{"formula": "Co3Cu3Al2", "sg": "Amm2", "case": "+1.5% biaxial strain in the (001) plane", "xc": "DFT (PBEsol)", "d_max from Al to its first coordination shell [Å]": 2.591, "εzz (z normal to the (001) plane) [%]": -1.336}